- monoclinic (P21/c) HfO2 with Er on 18.8% of the cation sites and compensating vacancies on 4.69% of the O sites, stress-free, one quasi-random Hf26Er6O61 cell: LDA (remark: not checked against measurements) tr(ε∞)/3 4.78
- Dy-doped monoclinic ZrO2 (P21/c) with Dy on 6.25% of cation sites and charge-compensating vacancies on 1.56% of O sites, stress-free, one quasi-random Zr30Dy2O63 cell: HSE06 (remark: not checked against measurements) tr(ε∞)/3 4.44